When aqueous [Ni(C2H6O7P2)(H2O)4] (octahedral, triplet, ligand bound by 2 phosphoryl O, protonated at alcohol O and phosphoryl O ×2; ligand, in any protonation state: 1-hydroxyethane-1,1-diphosphonate) is calculated with ωB97M-V/SMD//B3LYP-D4 with no outer waters, the lowest Wiberg bond order from Ni to the ligand's phosphoryl O is 0.17, the highest Wiberg bond order from Ni to the ligand's phosphoryl O is 0.18, the lowest Wiberg bond order from Ni to water is 0.15 and the highest Wiberg bond order from Ni to water is 0.17.